Simulation summary

Compound; Symmetry; Functional; Remark; Result
Be2CuGaTe4; I-42m; DFT (r2SCAN); -; "stiffness matrix element C13 41.08 GPa; stiffness matrix element C33 87.56 GPa; stiffness matrix element C44 43.68 GPa; polycrystalline Poisson's ratio ν (Hill average) 0.251; isotropic aggregate V_P 4.316 km/s; S-wave velocity of the polycrystalline material 2.488 km/s"
Ti-Co compound TiCo7; P-6m2; DFT (PBEsol); doubtful; "stiffness matrix element C13 134.9 GPa; stiffness matrix element C33 416.8 GPa; stiffness matrix element C44 93.27 GPa; maximum local spin moment 1.452 μ_B; polycrystalline Poisson's ratio ν (Hill average) 0.317; isotropic aggregate V_P 6.340 km/s"
lithium strontium selenide (Li2SrSe2); P-3m1; DFT (r2SCAN); -; "stiffness matrix element C13 22.80 GPa; stiffness matrix element C33 79.14 GPa; stiffness matrix element C44 30.33 GPa; polycrystalline Poisson's ratio ν (Hill average) 0.211; isotropic aggregate V_P 4.554 km/s; S-wave velocity of the polycrystalline material 2.757 km/s"
LaFI2; R3m; rev-vdW-DF2; -; "stiffness matrix element C13 7.89 GPa; stiffness matrix element C33 27.19 GPa; stiffness matrix element C44 6.43 GPa; polycrystalline Poisson's ratio ν (Hill average) 0.282"